Calculations on Ca1 O2 Zr1 (P6_3/mmc) with DFT (r2SCAN) yield a total magnetic moment per atom of 0.00 μB per atom.
With DFT (r2SCAN), we obtain for C1 Ti4 (R-3m) a total magnetic moment per atom of 0.00 μB per atom.
With r²SCAN+U, we obtain for Cr1 Cu1 O4 Ti1 (C2/m) a total magnetic moment per atom of 0.00 μB per atom.
With DFT (r2SCAN), we obtain for Hg2SiOF6 (Fd-3m) a total magnetic moment per atom of 0.00 μB per atom.
Calculations on Ti2MoCr (F-43m) with DFT (r2SCAN) yield a total magnetic moment per atom of 0.00 μB per atom.
With DFT (r2SCAN), we obtain for fergusonite LuNbO4 (C2/c) a total magnetic moment per atom of 0.00 μB per atom.
Calculations on ThOs4B4 (P42/n) with DFT (r2SCAN) yield a total magnetic moment per atom of 0.00 μB per atom.
With DFT (r2SCAN), we obtain for C2 Cr5 Se1 (Cmmm) a total magnetic moment per atom of 0.00 μB per atom.
With DFT (r2SCAN), we obtain for Mn5Hg (C2/m) a total magnetic moment per atom of 0.00 μB per atom.
Calculations on Cu3NbO4 (P1) with DFT (r2SCAN) yield a total magnetic moment per atom of 0.00 μB per atom.
With DFT (r2SCAN), we obtain for Au1 Ba1 Pd1 Y1 Zr1 (P4/nmm) a total magnetic moment per atom of 0.00 μB per atom.
With r²SCAN+rVV10, we obtain for N2 O7 Ti1 (P2_1/c) a total magnetic moment per atom of 0.00 μB per atom.
With DFT (r2SCAN), we obtain for Ba5CAs2 (C2) a total magnetic moment per atom of 0.00 μB per atom.
Calculations on TiTa4B6 (Cmmm) with DFT (r2SCAN) yield a total magnetic moment per atom of 0.00 μB per atom.
Calculations on B2 Co1 Os4 Sc2 W1 (P4/mbm) with DFT (PBEsol) yield a total magnetic moment per atom of 0.00 μB per atom.
Calculations on Ca1 Fe1 Ni1 O6 Y1 (Pc) with r²SCAN+U yield a total magnetic moment per atom of 0.50 μB per atom.
With DFT (r2SCAN), we obtain for MnNiAs (F-43m) a total magnetic moment per atom of 1.34 μB per atom.
Calculations on Sb2 Sn1 Zn1 (P-4m2) with r²SCAN+rVV10 yield a total magnetic moment per atom of 0.00 μB per atom.
Calculations on Cs1 N5 Re2 (P321) with HSEsol yield a total magnetic moment per atom of 0.00 μB per atom.
Calculations on Ag1 O2 Ti1 (C2/m) with r²SCAN+U yield a total magnetic moment per atom of 0.00 μB per atom.
Calculations on VCrZn (P4/nmm) with DFT (r2SCAN) yield a total magnetic moment per atom of 0.00 μB per atom.
With DFT (r2SCAN), we obtain for Ge5OSe4 (P-3) a total magnetic moment per atom of 0.00 μB per atom.
Calculations on Cu5NbO4 (P1) with DFT (r2SCAN) yield a total magnetic moment per atom of 0.00 μB per atom.
Calculations on Cu1 Si1 Zr2 (Pnma) with DFT (r2SCAN) yield a total magnetic moment per atom of 0.00 μB per atom.
Calculations on BaFe6O10 (Fm-3) with r²SCAN+U yield a total magnetic moment per atom of 0.00 μB per atom.
Calculations on Co1 Mo2 Ni3 Si3 (Pnma) with DFT (r2SCAN) (remark: the magnetic order is undecided) yield a total magnetic moment per atom of 0.20 μB per atom.
With DFT (r2SCAN), we obtain for Ga2WN4 (R-3) a total magnetic moment per atom of 0.00 μB per atom.
With DFT (r2SCAN), we obtain for Au1 F7 Sn1 Sr1 (Pc) a total magnetic moment per atom of 0.00 μB per atom.
With r²SCANh, we obtain for Hf1 Na2 S3 (Fddd) a total magnetic moment per atom of 0.00 μB per atom.
With DFT (r2SCAN), we obtain for BaCo2SnN2 (P1) (remark: the magnetic order is undecided) a total magnetic moment per atom of 0.57 μB per atom.
Calculations on Li1 Ni1 O4 Si1 (Pnma) with r²SCAN+U (remark: the magnetic order is undecided) yield a total magnetic moment per atom of 0.14 μB per atom.
With DFT (r2SCAN), we obtain for Al2 Zr3 (P4_2/mnm) (remark: the magnetic order is undecided) a total magnetic moment per atom of 0.05 μB per atom.